When a two-dimensional crystal of alpha-SnO (P4/nmm) (2 layers) is calculated with rev-vdW-DF2, the conduction band minimum below the vacuum level is 3.55 eV. Measurements on SnO (P4/nmm) find an electron affinity of 3.8 eV (printed film about 4 nm thick, UPS).
We ran HSE06 on YScN2 (P4/mmm) (remark: doubtful: it includes the strain energy of another functional's geometry) and found that its ΔH_mix relative to ScN (Fm-3m) and YN (Fm-3m) is 98.43 meV atom⁻¹.
When the (11-20) surface of CuNbO3 (R-3c) (7.7 Å film) is calculated with PBE, the ionization energy is 5.62 eV.
When Mg3InGaO6 (R3m) is calculated with HSE06@PBE, the computed max. energy gap near EF is 3.692 eV and the computed HOMO-LUMO energy gap ΔEHL is 3.692 eV.
When FeCoNi (I4mm) is calculated with PBEsol, the lowest q = 0 optical phonon frequency ν_opt (minus sign if imaginary) is 166.1 cm^-1.
When the (11-20) Cs3HBr2 surface (P-6m2) (4.9 Å film) is calculated with PBE+D3, the ionization energy is 3.56 eV.
We ran PBE+D3(BJ) on a substitutional Ga impurity at the Zn site (site 1 of 2) in ordered Mg0.5Zn0.5O (P3m1) (1 in 8) (remark: doubtful: it includes the strain energy of another functional's geometry) and found that its substitutional energy is 0.19 eV.
We ran WC on a neutral C-on-Si antisite defect in SiC (Imm2) (under +2.25% of biaxial strain in the (110) plane, 32-atom cell, Si-rich) (remark: doubtful: it includes the strain energy of another functional's geometry) and found that its defect formation energy is 4.38 eV.
We ran PBEsol on a neutral Ag monovacancy in AuAgIn (F-43m) (24-atom cell, from the pure elements) and found that its defect formation energy is 0.63 eV.
We ran PW91 on WC-type NbN (P-6m2) (remark: doubtful: it includes the strain energy of another functional's geometry) and found that its ΔEf is -1.38 eV per atom. Experimentally, NbN (phase not stated) has a formation enthalpy of -56.2 kcal/mol (298 K).
We ran PBE on the (0 1 0) Ge5SSeTe3 surface (Cm) (6.2 Å film) and found that its ionization energy is 4.98 eV.
We ran PBEsol on a neutral N monovacancy in MoN (P6_3/mmc) (under -0.8% of biaxial strain in the (0001) plane, 32-atom cell) and found that its average outward relaxation of the first-neighbor shell around the defect is -0.004 angstrom and its maximum atomic displacement in the host lattice is 0.049 angstrom.
When Mg5CdSeTe5 (Cm) is calculated with r²SCAN (remark: doubtful: it includes the strain energy of another functional's geometry), the ΔH_mix relative to Cd6SeTe5 (Cm) and Mg6SeTe5 (Cm) is 3.607 meV atom⁻¹.
When Ag6AlSn (Pmm2) is calculated with PBE, the unit cell dimension a is 4.751 angstrom, the lattice constant b is 6.008 angstrom and the unit-cell edge length c is 5.127 angstrom.
We ran PBE on ordered In0.5Ga0.5N (P-4m2) and found that its maximum zone-centre phonon frequency ω_max of the modelled cell is 592.5 cm^-1 and its ΔH_mix relative to GaN (F-43m) and InN (F-43m) is 46.15 meV atom⁻¹.
We ran r²SCAN on a two-dimensional crystal of PbSe and found that its hole effective mass (harmonic mean over directions) is 0.145 m0.